First-principles data

Rb2ReI6 (Fm-3m), (111) facet, slab thickness = 6.5 Å; r2SCAN+SOC (remark: not the ground state); ionization energy: 5.65 eV
Zr5TiN6 (P-3m1), neutral N vacancy (V_N) (site 2 of 3), periodic cell with 36 atoms; DFT-PBEsol; average DOS within approximately ±0.4 eV of the Fermi level: 0.360 states/eV per atom
Hf2TaS3Se3 (P3m1); r2SCAN+D3(BJ); a-axis length: 3.604 Å; lattice constant c: 18.16 Å
Al2Te5 (Cmc21); r2SCAN+rVV10; enthalpy of formation: -0.38 eV per atom